{"compound": "Cu(111)/Mg₂SiO₄(100) interface", "method": "r2SCAN+rVV10", "metal–substrate distance [angstrom]": 2.19}
{"compound": "Pb(111)/anatase-type TiO₂(001) interface", "method": "r2SCAN+rVV10", "metal–substrate distance [angstrom]": 1.96}
{"compound": "Ru(0001)/tetragonal zirconia-type HfO₂(001) interface", "method": "r2SCAN+rVV10", "metal–substrate distance [angstrom]": 1.81}
{"compound": "Cu(111) on TiO2(110) (rutile structure)", "method": "r2SCAN+rVV10", "metal–substrate distance [angstrom]": 1.80}
{"compound": "Ta(110)/CaTiO₃(100) interface", "method": "r2SCAN+rVV10", "metal–substrate distance [angstrom]": 1.30}
{"compound": "Ag(111)/corundum-type In₂O₃(112̄0) interface", "method": "r2SCAN+rVV10", "metal–substrate distance [angstrom]": 1.99}
{"compound": "Cr(110)/Sc₂Si₂O₇(110) interface", "method": "r2SCAN+rVV10", "metal–substrate distance [angstrom]": 1.79}
{"compound": "Sn(100)/Sn-terminated CaSnO₃(010) interface", "method": "r2SCAN+rVV10", "metal–substrate distance [angstrom]": 2.14}
{"compound": "Ag(111)/BaWO₄(001) interface", "method": "r2SCAN+rVV10", "metal–substrate distance [angstrom]": 2.55}
{"compound": "Bi(0001)/corundum-type Al₂O₃(0001) interface", "method": "r2SCAN+rVV10", "metal–substrate distance [angstrom]": 2.57}
{"compound": "TiN(001)/SrO(110) interface", "method": "r2SCAN+rVV10", "metal–substrate distance [angstrom]": 2.10}
{"compound": "Ta(110)/LiTaO₃(112̄0) interface", "method": "r2SCAN+rVV10", "metal–substrate distance [angstrom]": 1.30}
{"compound": "Ag(001)/ZnTiO₃(101̄4) interface", "method": "r2SCAN+rVV10", "metal–substrate distance [angstrom]": 1.79}
{"compound": "Nb(110)/Sr-terminated SrZrO₃(101) interface", "method": "r2SCAN+rVV10", "metal–substrate distance [angstrom]": 2.46}
{"compound": "CuAu(101) on Ta2O5(111) (B-type pentoxide structure)", "method": "r2SCAN+rVV10", "metal–substrate distance [angstrom]": 1.93}
{"compound": "Cd(0001)/quartz-type GeO₂(0001) interface", "method": "r2SCAN+rVV10", "metal–substrate distance [angstrom]": 3.13}